DFT results

DyBiThO2 (P4/nmm)
functional: r2SCAN
density: 10.30 g/cc
energy above the convex hull of competing phases: 35 meV/atom

La3HfSb5 (P6_3/mcm)
functional: r2SCAN+rVV10
density: 7.85 g/cc
energy above the convex hull of competing phases: -37 meV/atom
E_coh per atom: 4.92 eV/atom
N(E_F): 0.30 per eV per atom

Ni2TaTe2 (C2/m)
functional: r2SCAN+rVV10
density: 9.43 g/cc
energy above the convex hull of competing phases: 359 meV/atom
E_coh per atom: 4.67 eV/atom
N(E_F): 0.59 per eV per atom

LaCu2Ge2 (I4/mmm)
functional: r2SCAN
density: 7.55 g/cc
energy above the convex hull of competing phases: -58 meV/atom
E_coh per atom: 4.50 eV/atom
N(E_F): 0.29 per eV per atom

rynersonite (CaTa2O6)
functional: r2SCAN
density: 7.41 g/cc
energy above the convex hull of competing phases: -29 meV/atom
E_coh per atom: 7.18 eV/atom

Na2BeTiO4 (I-4)
functional: r2SCAN
density: 2.94 g/cc
energy above the convex hull of competing phases: 64 meV/atom
E_coh per atom: 5.43 eV/atom

LiGaH4 (I4_1/a)
functional: r2SCAN+rVV10
density: 2.35 g/cc
energy above the convex hull of competing phases: 42 meV/atom
E_coh per atom: 2.45 eV/atom

InTe (Cmc21)
functional: r2SCAN
density: 5.31 g/cc
energy above the convex hull of competing phases: 49 meV/atom
E_coh per atom: 2.77 eV/atom
experiment: InTe (tetragonal, I4/mcm): density 6.29 g/cm³

YCuGe2 (Cmcm)
functional: r2SCAN
density: 6.73 g/cc
energy above the convex hull of competing phases: 45 meV/atom
E_coh per atom: 4.50 eV/atom
N(E_F): 0.21 per eV per atom

CaHfS3 (Cmcm)
functional: PBEsol
density: 5.08 g/cc

ScCoGa5 (P4/mmm)
functional: r2SCAN
density: 6.81 g/cc
energy above the convex hull of competing phases: -25 meV/atom
E_coh per atom: 3.71 eV/atom
N(E_F): 0.29 per eV per atom

Sr3CaNb2O9 (P-3c1)
functional: r2SCAN
density: 5.06 g/cc
energy above the convex hull of competing phases: 11 meV/atom
E_coh per atom: 6.29 eV/atom

KLaSe2 (P63/mmc)
functional: r2SCAN+rVV10
density: 4.36 g/cc
energy above the convex hull of competing phases: 10 meV/atom
E_coh per atom: 4.73 eV/atom

CeTh2O4Se2 (I4/mmm)
functional: r2SCAN
density: 8.80 g/cc
energy above the convex hull of competing phases: 50 meV/atom
E_coh per atom: 6.97 eV/atom

Na3CrO3F3 (R3)
functional: r2SCAN+rVV10
density: 3.11 g/cc
energy above the convex hull of competing phases: 56 meV/atom
E_coh per atom: 4.27 eV/atom

MgPtGe (F-43m)
functional: r2SCAN
density: 8.81 g/cc
energy above the convex hull of competing phases: 31 meV/atom
E_coh per atom: 4.37 eV/atom
N(E_F): 0.43 per eV per atom

LiGaTeS (I2_12_12_1)
functional: r2SCAN
density: 4.01 g/cc
energy above the convex hull of competing phases: 36 meV/atom
E_coh per atom: 3.34 eV/atom

Bi2Pd2Te5 (P-3m1)
functional: r2SCAN
density: 8.56 g/cc
energy above the convex hull of competing phases: 119 meV/atom
E_coh per atom: 2.88 eV/atom
N(E_F): 0.49 per eV per atom

TaSbO4 (C2/c)
functional: r2SCAN+rVV10
density: 7.60 g/cc
E_coh per atom: 6.22 eV/atom
experiment: TaSbO4 (stibiotantalite, Pna21): density 7.46 g/cm³

BeP2O4F4 (C2/c)
functional: r2SCAN
density: 2.41 g/cc
energy above the convex hull of competing phases: -34 meV/atom
E_coh per atom: 5.06 eV/atom

Li4Ni4FeO9 (C2/m)
functional: r2SCAN+U
density: 5.02 g/cc
energy above the convex hull of competing phases: 34 meV/atom
N(E_F): 0.10 per eV per atom

LaCuPb3 (Pm-3m)
functional: r2SCAN
density: 9.49 g/cc
E_coh per atom: 3.36 eV/atom
N(E_F): 0.674 per eV per atom

La3O4Br (R-3m)
functional: r2SCAN
density: 5.91 g/cc
energy above the convex hull of competing phases: 22 meV/atom
E_coh per atom: 6.59 eV/atom

K2TaNbO6 (Pm)
functional: r2SCAN
density: 5.79 g/cc
energy above the convex hull of competing phases: 2 meV/atom
E_coh per atom: 6.16 eV/atom